First-principles data

InB3O6 (C2) was studied in r2SCAN meta-GGA, where its 44 component of the elastic stiffness tensor in Voigt notation equals 6.3 GPa, its 55 component of the elastic stiffness tensor in Voigt notation equals 12.4 GPa, its 66 component of the elastic stiffness tensor in Voigt notation equals 74.5 GPa, its 15 component of the elastic stiffness tensor in Voigt notation equals -13.4 GPa, its 25 component of the elastic stiffness tensor in Voigt notation equals -13.5 GPa and its 35 component of the elastic stiffness tensor in Voigt notation equals -25.2 GPa.

Within r²SCAN and HSE06, TlV5S8 (Cm) is found to have a 44 component of the elastic stiffness tensor in Voigt notation of 44.6 GPa, a 55 component of the elastic stiffness tensor in Voigt notation of 35.0 GPa, a 66 component of the elastic stiffness tensor in Voigt notation of 43.5 GPa, a 15 component of the elastic stiffness tensor in Voigt notation of 1.2 GPa, a 25 component of the elastic stiffness tensor in Voigt notation of 7.1 GPa and a 35 component of the elastic stiffness tensor in Voigt notation of 13.1 GPa.

Within r²SCAN+rVV10 and r²SCAN, Sr2BiInS5 (Cmc21) is found to have a 11 component of the elastic stiffness tensor in Voigt notation of 105 GPa, a 12 component of the elastic stiffness tensor in Voigt notation of 28.5 GPa, a 13 component of the elastic stiffness tensor in Voigt notation of 38.9 GPa, a 22 component of the elastic stiffness tensor in Voigt notation of 68.6 GPa, a 23 component of the elastic stiffness tensor in Voigt notation of 37.7 GPa and a 33 component of the elastic stiffness tensor in Voigt notation of 69.8 GPa.

Within r²SCAN and HSE06, GdCOB (Ca4GdO(BO3)3) (#8) is found to have a 46 component of the elastic stiffness tensor in Voigt notation of 4.5 GPa.

K4CdV5O15Cl (#75) was studied in r2SCAN meta-GGA, where its 16 component of the elastic stiffness tensor in Voigt notation equals 2.5 GPa.

Within r²SCAN+rVV10 and r²SCAN, Zn2Sn2Sb3P (C2) is found to have a 11 component of the elastic stiffness tensor in Voigt notation of 94.4 GPa, a 12 component of the elastic stiffness tensor in Voigt notation of 41.2 GPa, a 13 component of the elastic stiffness tensor in Voigt notation of 30.2 GPa, a 22 component of the elastic stiffness tensor in Voigt notation of 82.4 GPa, a 23 component of the elastic stiffness tensor in Voigt notation of 42.6 GPa and a 33 component of the elastic stiffness tensor in Voigt notation of 93.7 GPa.

Within r2SCAN meta-GGA, AgZnVO4 (#82) is found to have a 16 component of the elastic stiffness tensor in Voigt notation of -0.8 GPa.

Within r²SCAN+rVV10 and r²SCAN, HgCdS2 (#160) is found to have a 11 component of the elastic stiffness tensor in Voigt notation of 87.9 GPa, a 12 component of the elastic stiffness tensor in Voigt notation of 53.5 GPa, a 13 component of the elastic stiffness tensor in Voigt notation of 47.5 GPa, a 33 component of the elastic stiffness tensor in Voigt notation of 91.5 GPa, a 44 component of the elastic stiffness tensor in Voigt notation of 12.3 GPa and a 14 component of the elastic stiffness tensor in Voigt notation of -6.8 GPa.

Within r²SCAN+U and HSE06, KCoP3O9 (#188) is found to have a 11 component of the elastic stiffness tensor in Voigt notation of 120 GPa, a 12 component of the elastic stiffness tensor in Voigt notation of 41.5 GPa, a 13 component of the elastic stiffness tensor in Voigt notation of 46.3 GPa, a 33 component of the elastic stiffness tensor in Voigt notation of 109 GPa and a 44 component of the elastic stiffness tensor in Voigt notation of 30.0 GPa.

Zr3O3N2 (#8) was studied in r2SCAN meta-GGA, where its 11 component of the elastic stiffness tensor in Voigt notation equals 322 GPa, its 12 component of the elastic stiffness tensor in Voigt notation equals 148 GPa, its 13 component of the elastic stiffness tensor in Voigt notation equals 97.0 GPa, its 22 component of the elastic stiffness tensor in Voigt notation equals 296 GPa, its 23 component of the elastic stiffness tensor in Voigt notation equals 124 GPa and its 33 component of the elastic stiffness tensor in Voigt notation equals 304 GPa.

LaCoIrO6 (#149) was studied in r²SCAN+U and HSE06, where its 11 component of the elastic stiffness tensor in Voigt notation equals 246 GPa, its 12 component of the elastic stiffness tensor in Voigt notation equals 128 GPa, its 13 component of the elastic stiffness tensor in Voigt notation equals 108 GPa, its 33 component of the elastic stiffness tensor in Voigt notation equals 190 GPa, its 44 component of the elastic stiffness tensor in Voigt notation equals 55.5 GPa and its 15 component of the elastic stiffness tensor in Voigt notation equals -22.3 GPa.

Within r2SCAN meta-GGA, cation-ordered wurtzite Zn3WN4 is found to have a 11 component of the elastic stiffness tensor in Voigt notation of 257 GPa, a 12 component of the elastic stiffness tensor in Voigt notation of 124 GPa, a 13 component of the elastic stiffness tensor in Voigt notation of 107 GPa, a 22 component of the elastic stiffness tensor in Voigt notation of 254 GPa, a 23 component of the elastic stiffness tensor in Voigt notation of 106 GPa and a 33 component of the elastic stiffness tensor in Voigt notation of 276 GPa.

RbAlSiO4 (Pna21) was studied in r2SCAN meta-GGA, where its 44 component of the elastic stiffness tensor in Voigt notation equals 46.0 GPa, its 55 component of the elastic stiffness tensor in Voigt notation equals 21.7 GPa and its 66 component of the elastic stiffness tensor in Voigt notation equals 38.7 GPa.

Within r2SCAN meta-GGA, Ge7Si9 (#6) is found to have a 11 component of the elastic stiffness tensor in Voigt notation of 150 GPa, a 12 component of the elastic stiffness tensor in Voigt notation of 53.8 GPa, a 13 component of the elastic stiffness tensor in Voigt notation of 53.6 GPa, a 22 component of the elastic stiffness tensor in Voigt notation of 180 GPa, a 23 component of the elastic stiffness tensor in Voigt notation of 25.6 GPa and a 33 component of the elastic stiffness tensor in Voigt notation of 179 GPa.

Within r²SCAN and HSE06, Cu4ZnFeGe2S8 (#38) is found to have a 44 component of the elastic stiffness tensor in Voigt notation of 49.1 GPa, a 55 component of the elastic stiffness tensor in Voigt notation of 48.9 GPa and a 66 component of the elastic stiffness tensor in Voigt notation of 20.2 GPa.

BaAgP3O9 (#19) was studied in r2SCAN meta-GGA, where its 11 component of the elastic stiffness tensor in Voigt notation equals 46.5 GPa, its 12 component of the elastic stiffness tensor in Voigt notation equals 34.0 GPa, its 13 component of the elastic stiffness tensor in Voigt notation equals 30.7 GPa, its 22 component of the elastic stiffness tensor in Voigt notation equals 66.3 GPa, its 23 component of the elastic stiffness tensor in Voigt notation equals 26.4 GPa and its 33 component of the elastic stiffness tensor in Voigt notation equals 75.8 GPa.